Calculated properties

When gamma-Si3N4 [Fd-3m] is calculated with DFT-r2SCAN, the m*_DOS (electrons) is 0.83 m₀, the electron effective density of states (Nc) at 300 K is 1.9e+19 per cm³, the E_CB2 − E_CB1 is 0.00 eV, the effective mass (holes) is 0.88 m₀, the mdh* is 7.1 m₀ and the effective density of states in the valence band at 300 K is 4.8e+20 per cm³.
When the zirconium zinc arsenide Zr₂ZnAs [No. 11] is calculated with DFT-r2SCAN, the Re(ε) at 633 nm is 4.5 and the imaginary permittivity ε″ at 633 nm is 16.
We ran DFT-r2SCAN on Fe₂La₃N₃Si₂ [No. 139] and found that its imaginary dielectric function ε2 (interband only) at 0.5 eV is 13, its imaginary dielectric function ε2 (interband only) at 0.75 eV is 7.1, its imaginary dielectric function ε2 (interband only) at 1 eV is 6.7, its imaginary dielectric function ε2 (interband only) at 1.25 eV is 7.7, its imaginary dielectric function ε2 (interband only) at 1.5 eV is 9.7 and its imaginary dielectric function ε2 (interband only) at 2 eV is 8.4.
We ran DFT-r2SCAN on the Y-Sc-Zr compound YSc₂Zr [No. 38] and found that its V/N is 26.0 Å3/atom.
We ran DFT-r2SCAN on Ba₃CaO₈Si₂ [No. 164] and found that its G is 52.4 GPa, its Young's modulus is 132 GPa, its transverse contraction ratio is 0.26, its crystal density is 4.95 g/cm³, its inverse volume compressibility is 90.9 GPa and its universal elastic anisotropy index is 0.42.
We ran DFT-r2SCAN on the Ru-Ag-Zn compound RuAgZn₂ [No. 123] and found that its ρλ product along the least favorable axis is 20.8 ×10⁻¹⁶ Ω m².
When Br₈S₉Ta₄ [No. 107] is calculated with r2SCAN+rVV10 shifted to the HSE06 gap, the n(E ⊥ c) at 589 nm is 1.90 and the refractive index for 589 nm light polarised parallel to the c-axis is 2.56.
We ran r2SCAN+rVV10 shifted to the HSE06 gap on C6H4O4N2·2H2O [P-1] and found that its refractive index at 589 nm for light polarized at 29° to a is 1.47, its refractive index n at 36° from [010] (λ = 589 nm) is 1.84 and its refractive index at 38° from [001] at a wavelength of 589 nm is 1.97.
We ran DFT-r2SCAN on the Sc-Mg-Ru compound Sc₆MgRu₅ [No. 71] and found that its mean Sc Bader volume is 10.7 Å^3, its mean Mg Bader volume is 7.2 Å^3 and its mean Ru Bader volume is 26.6 Å^3.
When the Ti-Pt-Zn compound Ti₄Pt₅Zn [No. 123] is calculated with DFT-r2SCAN, the Vzz(Zn) is -0.55 ×10²¹ V/m², the electric field gradient asymmetry η at the zinc nucleus is 0.00, the Zn quadrupolar coupling constant CQ (absolute value) is 1.61 MHz and the highest Zn NQR frequency is 0.484 MHz.
We ran r2SCAN+rVV10 on C9H9Br3 [P-1] and found that its elastic stiffness constant C45 is 0.0 GPa, its elastic stiffness constant C46 is -3.7 GPa and its elastic stiffness constant C56 is 0.6 GPa.
We ran DFT-r2SCAN on the Ba-Mg compound BaMg₁₂ [No. 139] and found that its imaginary dielectric function ε2 (interband only) at 0.5 eV is 126, its imaginary dielectric function ε2 (interband only) at 0.75 eV is 72, its imaginary dielectric function ε2 (interband only) at 1 eV is 54, its imaginary dielectric function ε2 (interband only) at 1.25 eV is 57, its imaginary dielectric function ε2 (interband only) at 1.5 eV is 35 and its imaginary dielectric function ε2 (interband only) at 2 eV is 14.
When CsTaPS6 [P21/c] is calculated with r2SCAN+rVV10, the avg. Bader charge (Cs) is 0.85 e, the avg. Bader charge (Ta) is 2.13 e, the avg. Bader charge (P) is 1.64 e and the avg. Bader charge (S) is -0.77 e.
When B₄C₄Nb₇ [No. 71] is calculated with DFT-r2SCAN, the Re(ε) at 633 nm is 5.5 and the imaginary permittivity ε″ at 633 nm is 34.
We ran r2SCAN+rVV10 on Ga₂STe₂ [No. 9] and found that its elastic stiffness constant C11 is 50.9 GPa, its elastic stiffness constant C12 is 20.5 GPa, its elastic stiffness constant C13 is 7.4 GPa, its elastic stiffness constant C22 is 67.4 GPa, its elastic stiffness constant C23 is 12.7 GPa and its elastic stiffness constant C33 is 77.7 GPa.
When CdN₃O₆Rb [No. 146] is calculated with DFT-r2SCAN, the elastic stiffness constant C11 is 54.2 GPa, the elastic stiffness constant C12 is 27.1 GPa, the elastic stiffness constant C13 is 27.4 GPa, the elastic stiffness constant C33 is 49.8 GPa, the elastic stiffness constant C44 is 19.8 GPa and the elastic stiffness constant C14 is 5.1 GPa.
When B₂F₈Ge [No. 5] is calculated with r2SCAN+rVV10, the elastic stiffness constant C44 is 13.3 GPa, the elastic stiffness constant C55 is 27.5 GPa, the elastic stiffness constant C66 is 10.1 GPa, the elastic stiffness constant C15 is 7.0 GPa, the elastic stiffness constant C25 is -3.7 GPa and the elastic stiffness constant C35 is 8.7 GPa.
We ran r2SCAN shifted to the HSE06 gap on the strontium iridium fluoride SrIrF₅ [No. 15] and found that its direct-transition absorption onset at α = 1 × 10⁴ cm⁻¹ is 3.66 eV, its calculated onset energy in excess of the band gap Eg is 0.73 eV, its direct-transition absorption onset at α = 10 × 10⁴ cm⁻¹ is 3.77 eV, its direct-transition absorption coefficient α(589 nm) is 0.00 per μm and its limiting efficiency of a 0.5-micrometre-thick solar cell based on the direct absorption spectrum is 0.7 %.
We ran DFT-r2SCAN on MgCu4Au [F-43m] and found that its Vzz(Mg) is 0.00 ×10²¹ V/m², its Vzz(Cu) is -5.06 ×10²¹ V/m², its electric field gradient asymmetry η at the copper nucleus is 0.00, its Cu quadrupolar coupling constant CQ (absolute value) is 26.9 MHz, its highest Cu NQR frequency is 13.5 MHz and its Vzz(Au) is 0.00 ×10²¹ V/m².
When Au₄GeLa₂Si₃ [No. 115] is calculated with DFT-r2SCAN, the free-carrier plasma frequency is 4.27 eV, the r.m.s. Fermi speed is 6.72 ×10⁵ m/s, the product of electrical resistivity ρ and carrier mean free path λ is 20.1 ×10⁻¹⁶ Ω m², the minimum plasma energy ħω_p is 3.02 eV, the highest plasma frequency ωp in any direction is 4.78 eV and the ρ0λ along the best axis is 16.4 ×10⁻¹⁶ Ω m².
When H₇NO₈P₂Zn [No. 14] is calculated with r2SCAN with spin–orbit coupling, the hole-band spin splitting is 0.00 meV, the spin-splitting coefficient αVB is 0.00 eV Å, the CB spin splitting is 0.00 meV and the spin-splitting coefficient αCB is 0.00 eV Å.
We ran DFT-r2SCAN on ZnSc5Se4 [I4/m] and found that its elastic stiffness constant C16 is -17.5 GPa.
When CsAg2GaF6 [R-3] is calculated with DFT-r2SCAN, the minimum Ga–F interatomic distance is 1.90 Å, the minimum Ag–F interatomic distance is 2.34 Å and the minimum Cs–F interatomic distance is 2.97 Å.
When Ac2AgAu3 [Pmm2] is calculated with DFT-r2SCAN, the CIE L* is 88, the CIELAB a* is -3, the CIELAB yellow-blue coordinate b* is 16 and the colour coordinate C* (CIELAB) is 16.